Calculated properties

Pt5Zn3 in Cmmm, #65, neutral Zn_Pt (site 1 of 3), 32-atom cell by r2SCAN => mean density of states in a window of roughly ±0.4 eV centred on EF 0.412 states/eV per atom
Mg9Si5 in P63/m, Ru substituting for Si (site 1 of 3), 1 in 10 by r2SCAN => mean density of states in a window of roughly ±0.4 eV centred on EF 0.297 states/eV per atom
Ca8In2Pt in C2/m, #12 by AM05 => mean density of states in a window of roughly ±0.4 eV centred on EF 0.747 states/eV per atom
Ni4Sn2Sr in I4/mcm, #140 by r2SCAN => mean density of states in a window of roughly ±0.4 eV centred on EF 0.748 states/eV per atom